DFT results

- densified amorphous SiO2, one Kr atom, at one cell's bottleneck, in a ring of 9 Si and 9 O atoms, centred 1.43 Å from the nearest atom of the undisturbed glass, closest contact Kr to O 2.59 Å: r²SCAN+rVV10 (remark: not checked against measurements; the glass is a bond-switching model) barrier to permeation (highest point of the easiest path through the glass, relative to the free gas) 3.94 eV, barrier to diffusion (highest point of the easiest path through the glass, relative to the lowest site) 3.39 eV, zero-point correction to the barrier to permeation 0.02 eV
- porous OSG (SiCOH) network of composition Si27C18O45H54 with three Si atoms for every two methyl groups, one HF molecule, single-cell bottleneck, center-to-nearest-atom distance 2.25 Å in the pristine glass, closest approach 2.40 Å between F and H: r²SCAN+rVV10 (remark: not checked against measurements; the glass is a bond-switching model; the top is approximate, as no saddle converged) barrier to permeation (highest point of the easiest path through the glass, relative to the free gas) -0.28 eV, barrier to diffusion (highest point of the easiest path through the glass, relative to the lowest site) 0.23 eV, zero-point correction to the barrier to permeation 0.03 eV
- organosilicate glass (SiCOH) with CH2 as a quarter of its bridges (modelled as Si32C16O48H32), one Kr atom, at one cell's bottleneck, in a ring of 8 Si, 3 C and 5 O atoms, centred 1.83 Å from the nearest atom of the undisturbed glass, closest contact Kr to H 2.37 Å: r²SCAN+rVV10 (remark: not checked against measurements; the glass is a bond-switching model) barrier to permeation (highest point of the easiest path through the glass, relative to the free gas) 0.89 eV, barrier to diffusion (highest point of the easiest path through the glass, relative to the lowest site) 1.15 eV, zero-point correction to the barrier to permeation 0.02 eV
- glassy Si3N4, one Ar atom, closest guest–host pair Ar···N at 2.51 Å, in one cell's bottleneck, bounded by a ring of 7 Si plus 7 N and centred 1.15 Å from the nearest atom of the glass without the guest: r²SCAN+rVV10 (remark: not checked against measurements; a learned potential made the glass; bonds of the glass change; a lower path may be missing) barrier to permeation (highest point of the easiest path through the glass, relative to the free gas) 7.23 eV, barrier to diffusion (highest point of the easiest path through the glass, relative to the lowest site) 6.11 eV, zero-point correction to the barrier to permeation 0.04 eV
- amorphous SiOCN with 11 at.% H (Si40O40N18C10H14 model), one He atom: r²SCAN on r²SCAN+rVV10 geometries (remark: not checked against measurements; the glass is a bond-switching model) barrier to permeation (highest point of the easiest path through the glass, relative to the free gas, median over 5 cells) 0.26 eV, barrier to diffusion (highest point of the easiest path through the glass, relative to the lowest site, median over 5 cells) 0.26 eV
- H-free amorphous silicon oxycarbide with 9 at.% C (Si42C10O64 model), one Ne atom, in the ring of 10 Si, 1 C and 9 O forming one cell's limiting constriction, whose centre lies 2.34 Å from the nearest atom of the undistorted network, shortest contact 2.43 Å for Ne···O: rev-vdW-DF2 on r²SCAN+rVV10 geometries (remark: not checked against measurements; the glass is a bond-switching model) barrier to permeation (highest point of the easiest path through the glass, relative to the free gas) 0.30 eV, barrier to diffusion (highest point of the easiest path through the glass, relative to the lowest site) 0.41 eV
- organosilicate glass (SiCOH) with one methyl group to three Si (modelled as Si30C10O55H30), one He atom: r²SCAN on r²SCAN+rVV10 geometries (remark: not checked against measurements; the glass is a bond-switching model; in some cells the top is approximate, as no saddle converged, or what the saddle joins is unconfirmed) barrier to permeation (highest point of the easiest path through the glass, relative to the free gas, median over 5 cells) 0.15 eV, barrier to diffusion (highest point of the easiest path through the glass, relative to the lowest site, median over 5 cells) 0.15 eV
- glassy Si4O5N2, one N2 molecule: r²SCAN+rVV10 (remark: not checked against measurements; a learned potential made the glass) barrier to permeation (highest point of the easiest path through the glass, relative to the free gas, median over 5 cells) 1.71 eV, barrier to permeation with zero-point energy (highest point of the easiest path through the glass, relative to the free gas, median over 5 cells) 1.78 eV, barrier to diffusion (highest point of the easiest path through the glass, relative to the lowest site, median over 5 cells) 1.99 eV, barrier to diffusion with zero-point energy (highest point of the easiest path through the glass, relative to the lowest site, median over 5 cells) 2.03 eV